Computed values

Task: estimate the r²SCAN result for Ba$_{3}$Au$_{9}$Sn$_{2}$ (Immm).
Answer: nearest neighbours (Au–Au) 2.77 Å, nearest neighbours (Au–Sn) 2.84 Å and nearest neighbours (Ba–Au) 3.37 Å

Task: estimate the r²SCAN+U result for RaCuOsO$_{5}$ (C2/c).
Answer: nearest neighbours (Os–O) 1.87 Å, nearest neighbours (Cu–O) 1.97 Å and nearest neighbours (Ra–O) 2.68 Å

Q: What does r²SCAN give for Pd4Cu3Te (Fmmm)?
A: The nearest neighbours (Pd–Cu) is 2.64 Å and the nearest neighbours (Pd–Te) is 2.71 Å.

Task: estimate the r²SCAN result for YRhGe (Pnma).
Answer: nearest neighbours (Rh–Ge) 2.54 Å and nearest neighbours (Y–Ge) 2.99 Å

Task: estimate the r²SCAN result for La$_{2}$Mg$_{4}$PdAu (Amm2).
Answer: nearest neighbours (Mg–Pd) 2.81 Å, nearest neighbours (Mg–Au) 2.83 Å, nearest neighbours (La–Pd) 2.94 Å and nearest neighbours (La–Au) 3.04 Å

Q: What does r²SCAN give for Mg$_{5}$Ag$_{6}$ (Immm)?
A: The nearest neighbours (Mg–Ag) is 2.71 Å and the nearest neighbours (Ag–Ag) is 2.86 Å.

Task: estimate the r²SCAN result for GdBi3V4O16 (C222).
Answer: nearest neighbours (V–O) 1.71 Å, nearest neighbours (Gd–O) 2.35 Å and nearest neighbours (Bi–O) 2.38 Å

Task: estimate the r²SCAN+U result for KSrVF$_{6}$ (P$\bar{3}$1c).
Answer: nearest neighbours (V–F) 1.95 Å, nearest neighbours (Sr–F) 2.43 Å and nearest neighbours (K–F) 2.65 Å

Q: What does r²SCAN+rVV10 give for Ca2SnGeSe4 (P2/m)?
A: The nearest neighbours (Ca–Se) is 2.91 Å, the nearest neighbours (Ge–Se) is 2.91 Å and the nearest neighbours (Sn–Se) is 2.97 Å.

Task: estimate the r²SCAN+U result for Co$_{3}$P$_{6}$O$_{20}$ (C222$_{1}$).
Answer: nearest neighbours (P–O) 1.49 Å and nearest neighbours (Co–O) 1.83 Å

Q: What does r²SCAN give for Mn2Pt3Cu (Pmmm)?
A: The nearest neighbours (Mn–Pt) is 2.68 Å and the nearest neighbours (Pt–Cu) is 2.68 Å.

Q: What does r²SCAN give for Ca$_{2}$Ir$_{5}$InB$_{2}$ (P4/mbm)?
A: The nearest neighbours (Ir–B) is 2.19 Å, the nearest neighbours (Ir–In) is 2.80 Å and the nearest neighbours (Ca–B) is 2.82 Å.

Q: What does r²SCAN give for Ti$_{4}$Zn$_{2}$In$_{3}$ (C2/m)?
A: The nearest neighbours (Ti–Ti) is 2.83 Å, the nearest neighbours (Zn–In) is 2.84 Å and the nearest neighbours (In–In) is 2.87 Å.

Q: What does r²SCAN give for Fe$_{3}$Sb (Fm$\bar{3}$m)?
A: The nearest neighbours (Fe–Fe) is 2.60 Å and the nearest neighbours (Fe–Sb) is 2.60 Å.

Q: What does r²SCAN give for Mn4GeAs3 (Pmm2)?
A: The nearest neighbours (Mn–As) is 2.57 Å and the nearest neighbours (Mn–Ge) is 2.57 Å.

Q: What does r²SCAN give for Ir2Zn3Sn2 (P63/mmc)?
A: The nearest neighbours (Ir–Zn) is 2.48 Å, the nearest neighbours (Zn–Zn) is 2.54 Å and the nearest neighbours (Ir–Sn) is 2.72 Å.